DFT results

amorphous InGaZnO4 of low density (5.24 g/cm³), Ga atom (neighbours O at 1.83, 1.84 and 1.86 Å; H at 1.63 Å; nearest metal Zn at 3.10 Å; 1.63 Å from the defect) at an O vacancy holding one H (charge -1; as H on metal; the missing O was bonded to 1 In, 1 Ga and 1 Zn; nearest metals Zn at 1.6 Å, Ga at 2.1 Å, In at 2.7 Å, In at 3.6 Å and In at 3.7 Å)
functional: HSE06 ΔSCF on r2SCAN geometries
remark: not checked against measurements; a learned potential made the glass; metals trap two of the electrons, and in HSE06 such forms are almost never as stable as charge +1; includes a lasting rearrangement of the glass; without the cell's charged background, about 0.2 eV higher per unit of positive charge
core-electron binding energy shift ΔCEBE of Ga 2p from the Ga mean in the defect-free film: 0.58 eV